Simulation summary

With GGA-PBEsol, we obtain for Cd<sub>6</sub>Hg<sub>4</sub>Zn<sub>2</sub>SbSe<sub>11</sub> (Cm) (remark: doubtful: the moment doesn't fit the electron count, so bands are partly filled on this k-mesh) a largest spin moment on one atom of 0.146 μB.
With r²SCAN, we obtain for sulfur substituting for tellurium (S<sub>Te</sub>) in Hf<sub>5</sub>Te<sub>4</sub> (I4/m) (site fraction 1/12) a substitution energy of -1.0 eV.
Calculations on YPd6Ga4 (P-6m2) with r²SCAN yield a density of states within about 0.4 eV of the Fermi level of 0.388 states/eV per atom.
Calculations on the (0001) surface of ZrTi6Ge4 (R-3m) (14.0 Å film) with HSE yield a work function of 4.6 eV.